DFT results

- isolated neutral Sc–Tc diatomic system, lowest electronic state found, head-on collision, by centre-of-mass energy: scalar-relativistic Hartree-Fock (remark: not checked against measurements) apsis of the collision at 3000 eV 0.3978 Å
- interstitial hydrogen in low-density amorphous InGaZnO4 (5.24 g/cm³), 168-atom sample no. 1: r²SCAN + transition-state theory (remark: a learned potential made the glass; the activation energy is too high, to judge by measurements) lg(D / cm² s⁻¹) at 100 °C for q = +1 -19.3, lg(D / cm² s⁻¹) at 200 °C for q = +1 -15.5, lg(D / cm² s⁻¹) at 300 °C for q = +1 -13.0, lg(D / cm² s⁻¹) at 400 °C for q = +1 -11.3